First-principles data

[DFT (LDA)] Mo3S8V (Imm2), under uniaxial strain of +1.5% in the [001] direction: D(E) averaged from about 0.4 eV below to about 0.4 eV above E_F = 0.242 states/eV per atom, strain energy per atom = 2.581 meV atom⁻¹, uniaxial stress (+ tensile, − compressive) = 3.278 GPa
[PBE+D3(BJ)] B5In3N8 (Imm2): D(E) averaged from about 0.4 eV below to about 0.4 eV above E_F = 0.155 states/eV per atom
[RPBE] ordered Ta0.5Nb0.5C (P-6), pressure: 2.5 GPa: D(E) averaged from about 0.4 eV below to about 0.4 eV above E_F = 0.532 states/eV per atom
[DFT (r2SCAN)] B2SiV5 T2 phase, biaxially strained by -1% in the (001) plane: D(E) averaged from about 0.4 eV below to about 0.4 eV above E_F = 0.419 states/eV per atom, strain energy per atom = 3.908 meV atom⁻¹, average in-plane stress (tensile positive) = -5.677 GPa
[DFT-PBE] O6RuSnSr2 (I4/m): D(E) averaged from about 0.4 eV below to about 0.4 eV above E_F = 0.333 states/eV per atom, electron spin polarization in an energy window around E_F = -84.60 %, largest atomic spin magnetic moment = 1.362 μB
[WC] Nb3TaO8 (C222): D(E) averaged from about 0.4 eV below to about 0.4 eV above E_F = 0.206 states/eV per atom
[DFT-PBEsol] AuInO (Cmme), pressure: 9 GPa: D(E) averaged from about 0.4 eV below to about 0.4 eV above E_F = 0.144 states/eV per atom
[DFT-PBE] Pd5Zn5Zr2 (Cm), +1.6% (001) biaxial strain, out-of-plane dimension fixed: D(E) averaged from about 0.4 eV below to about 0.4 eV above E_F = 0.534 states/eV per atom, strain energy per atom = 6.925 meV atom⁻¹, average in-plane stress (tensile positive) = 4.189 GPa